RbTh₂Se₆ (Immm)
functional: r2SCAN+rVV10, from the optical spectrum
ωp,intra: 3.20 eV

thorium dicarbide (C2)
functional: r2SCAN+rVV10
D_calc: 9.17 g/cm^3
E_compound − E_competing phases: 15 meV/atom
cohesive energy Ec: 7.65 eV per atom
N(EF): 0.34 per eV per atom
measured: ThC2 (monoclinic, C2/c): density = 8.96 g/cm³, cohesive energy = 7.35 eV per atom (atomization energy from thermochemical data at 298 K)

LuNiOsSi2 (I-4m2)
functional: phonons alone in r2SCAN, at 300 K
electron MFP at room temperature from r²SCAN: 9.7 nm

ZnGe2Se3 (P3m1)
functional: r2SCAN+rVV10
atomic volume: 23.4 Å³ per atom

NiSi₄ (R3̄m)
functional: r²SCAN
maximum phonon frequency ω_max at the Gamma point (no NAC): 504 1/cm
lowest optic-mode frequency ω_opt,min: 41 1/cm
rms vibrational wavenumber: 322 1/cm

NaBa₃SbO₆ (R3̄c)
functional: r²SCAN
D_calc: 5.94 g/cm^3
E_compound − E_competing phases: -104 meV/atom
cohesive energy Ec: 4.96 eV per atom

Li2HgSeI2 (Cmc21)
functional: r2SCAN+rVV10
dh: 6.0 pC/N
lowest eigenvalue of the piezoelectric strain tensor d_3jk (field along polar axis 3): -0.9 pC/N
maximum shear piezoelectric coefficient: 8.4 pC/N
maximum thickness-shear electromechanical coupling coefficient k²: 0.6 %

K2Zn2O3 (P21/c)
functional: r2SCAN+rVV10
enthalpy of formation: -1.59 eV per atom

TaRe2Al (Fm-3m)
functional: r²SCAN
atomic volume: 15.2 Å³ per atom

Lu₂Zr₃O₉ (P1̄)
functional: r²SCAN
atomic volume: 12.1 Å³ per atom

HgAl2O4 (Fd-3m)
functional: r²SCAN
electronic contribution to the dielectric constant from r2SCAN: 4.09

CaZr(BO3)2 (R-3)
functional: r²SCAN
optical dielectric constant: 3.30

La2GeI2 (P-3m1)
functional: r2SCAN+D4
lattice thermal conductivity along the least conductive direction at room temperature (BTE, r2SCAN): 0.59 W/(m·K)
fraction of the phonon thermal conductivity carried by interband tunneling at room temperature (r2SCAN BTE): 2 %
mean fractional phonon linewidth ⟨Γ/ω⟩ at room temperature from vdW-corrected r²SCAN: 1.2 %
κL,max/κL,min (r2SCAN+vdW, 300 K): 8.1
mean free path above which phonons carry half of the heat at room temperature (Boltzmann transport, r²SCAN): 36.9 nm
isotopically pure average lattice thermal conductivity at room temperature (r2SCAN, BTE): 3.39 W/(m·K)

zuktamrurite (iron diphosphide)
functional: r2SCAN, averaged at 300 K
⟨mh*⟩: 2.187 m0

CAs₂O₅ (P2₁3)
functional: HSE06
calculated direct band gap: 5.65 eV

Li3NbO4 (I-43m)
functional: HSE06
calculated direct band gap: 5.52 eV